crystal  system  functional  remark  result
gaseous RhCp(NH3)  name: ammine(cyclopentadienyl)rhodium  r2SCAN-D4//ωB97X-D3(BJ)  not checked against measurements; the ion is at best metastable  vertical detachment energy (VDE) of the structurally rearranged anion 0.68 eV
clean (111) surface of copper  C atom (in C6H15InN; bonded to 2 H and 2 C) of reacted (3-dimethylaminopropyl)dimethylindium (split into C6H15InN (on Cu) and CH3 (on Cu)), coverage 1.14 per nm²  r2SCAN ΔSCF on r2SCAN+rVV10 geometries  its lab check passed, but had no case like this; other products may be lower  C 1s core-level binding energy (CLBE, Fermi-level reference, aligned to one measured peak) 284.65 eV
AlN(0001), with NH2 on three in four of the top Al atoms and NH3 on the rest  surface N atom (bonded to H and Al, and to C of the adsorbate; accepting 2 H bonds from N, donating an H bond to N; level with the adsorbate-free surface's top heavy atom; one of 2 alike) beside reacted hexafluorobutadiene (split into C4HF5 (with H from the slab, on N) and F (with no bond to the surface)), coverage 1.00 per nm²  r2SCAN ΔSCF on r2SCAN+rVV10 geometries  its lab check passed, but had no case like this; the slab has an unscreened polarization field; the slab's own field lowers the top's lines by roughly 0.55 eV against the substrate's; other products may be lower  N 1s binding energy (referenced to the vacuum level of the adsorbate-free surface, calibrated to one measured line) 401.82 eV; XPS chemical shift of N 1s from the substrate component 1.12 eV; N 1s CLS in the initial-state approximation, relative to the substrate peak 0.30 eV
amorphous HfO2 with 6.7 OH per nm²  reaction Hf(NEtMe)4 → HfC12H32N4(H)* (in which the surface's O-H bond parts, with what it took from the surface in brackets; Hf(NEtMe)4 = tetrakis(ethylmethylamido)hafnium) at a full inhibitor layer of butylphosphonic acid (bound by BuPO3H2 + OH* → PC4H10O3* + H2O; 3.3 per nm²), 1.19 nm² cell  HSE06-D3(BJ)//r2SCAN+rVV10  not checked against measurements; an unconfirmed saddle; one patch of a glass that a learned potential made  transition-state level, with the zero of energy at the separated reactants 0.98 eV; transition-state energy relative to the adsorbed state 1.80 eV; inhibitor-induced shift in transition-state energy (inhibited minus uninhibited surface, each at its best site) 2.73 eV